formula, system, functional, remark, shortest adsorbate-to-substrate C–Mo bond distance [Å], shortest adsorbate-to-substrate H–Mo bond distance [Å], shortest adsorbate-to-substrate O–Mo bond distance [Å], longest C-H bond length in the adsorbate [Å], d(C–O) in the adsorbate [Å]
HCHO adsorbed on the Mo(110) surface at an ethylbenzene precoverage of 1.7 nm⁻², "1.75 nm² cell, PhEt: ethylbenzene", rev-vdW-DF2, the search may have missed a lower arrangement of the layer, 2.30, 2.08, 2.10, 1.15, 1.43